Simulation summary

According to DFT-LDA, tetragonal intermetallic Ca₅Ga₄Sn in P4/mmm, #123 has an electronic density of states near the Fermi level (within about 0.2 eV) of 0.405 states/eV per atom.
According to r²SCAN+rVV10, hexagonal intermetallic Hf₃RhMn₂Al₃ in P6̄2m, #189 has an electronic density of states near the Fermi level (within about 0.2 eV) of 0.677 states/eV per atom, a spin polarization P close to the Fermi level of -9.43 % and a maximum local spin moment of 3.086 μ_B.
According to DFT-LDA, tetragonal intermetallic MgScZr in I4mm, #107 has an electronic density of states near the Fermi level (within about 0.2 eV) of 0.737 states/eV per atom and an average Fermi velocity of 3.125 10⁵ m/s.
According to MS-PBEl, trigonal Ti₃MoGe₂ (titanium molybdenum germanide) in P3̄m1, #164 has an electronic density of states near the Fermi level (within about 0.2 eV) of 0.677 states/eV per atom.
According to DFT-LDA, tetragonal intermetallic Nb₃MnFe₂ in P4/mmm, #123 has an electronic density of states near the Fermi level (within about 0.2 eV) of 0.769 states/eV per atom, a spin polarization P close to the Fermi level of 49.44 % and a maximum local spin moment of 1.114 μ_B.
At the r²SCAN level, tetragonal intermetallic Y₄Hf₃ in I4/mmm, #139 (biaxial ε∥ = +2%, (001) plane) (remark: doubtful: the average over energy may be far from the value at the Fermi level itself, and can even change the other way) shows an electronic density of states near the Fermi level (within about 0.2 eV) of 1.584 states/eV per atom.
At the rSCAN level, orthorhombic intermetallic Fe₂PtPd in Pmmm, #47 shows an electronic density of states near the Fermi level (within about 0.2 eV) of 0.579 states/eV per atom, an average Fermi velocity of 5.035 10⁵ m/s, a spin polarization P close to the Fermi level of -59.74 % and a maximum local spin moment of 3.334 μ_B.
At the r²SCAN level, tetragonal MnCu₃Te₄ (manganese copper telluride) in P4̄2m, #111 (in the unit cell of MnFe₃Te₄) shows an electronic density of states near the Fermi level (within about 0.2 eV) of 0.652 states/eV per atom, a spin polarization P close to the Fermi level of 22.01 %, a maximum local spin moment of 3.761 μ_B and a mL (most magnetic element) of 0.064 μ_B.